Computed values

According to HSE06, rhombohedral Bi1 Sc2 Te1(11-20) (R-3m) (6.2 Å film) has a calculated E_g of 0.0 eV.

According to r2SCAN+SOC, orthorhombic B3 Ta1 Ti1(001) (Cmcm) (7.7 Å film) has a N(E) within ~0.2 eV of E_F of 0.367 states/eV per atom.

At the PBEsol level, monoclinic Mo1 Ti4(001) (P2_1/m) (8.0 Å film) shows a work function φ of 3.4 eV.

At the r2SCAN level, a Sb-for-Mo substitution (site 3 of 4) in hexagonal Mo7 N8 Ti1 (P-6m2) (4.76% Sb) shows a lattice parameter a of 2.849 angstrom, a lattice constant c of 23.03 angstrom, a mean dopant–neighbour distance over the 6 closest atoms of 2.424 angstrom and a change in average atomic volume of 1.813 %.